| Crystal | Space group | Case | Theory | Near-Fermi-level density of states (DOS, window half-width ≈ 0.4 eV) [states/eV per atom] | E_strain [meV per atom] | Mean in-plane stress (negative in compression) [GPa] |
|---|---|---|---|---|---|---|
| GeLiPdSc | #215 | (111) in-plane biaxial strain of -1% | GGA-PBEsol | 0.458 | 1.699 | -1.678 |